Simulation summary

compound, space group, system, functional, thermopower S with 1e+18 carriers/cm³ at 900 K [μV/K], thermopower S with 1e+19 carriers/cm³ at 900 K [μV/K], thermopower S with 1e+20 carriers/cm³ at 900 K [μV/K], thermopower S with 1e+21 carriers/cm³ at 900 K [μV/K]
Ti3O3N2, Cmcm, electrons, r2SCAN+SOC, -730, -532, -336, -151
Ga2Ag2SeS3, C2, mobile holes (h⁺), HSE06+SOC, 743, 545, 351, 173